At the r²SCAN level, a Ga atom (bonded to 4 O; 2.80 Å from the defect) at an O vacancy (charge +2; the missing O was bonded to 3 In; nearest metals In at 2.3 Å, In at 2.6 Å, In at 2.7 Å, Ga at 2.8 Å and Ga at 3.1 Å) in amorphous InGaZnO4 (cooled at 3 K/ps) (remark: such values missed their lab check; a learned potential made the glass) shows a ⁷¹Ga QCC (C_Q) of 24.5 MHz and a η_Q of 0.56.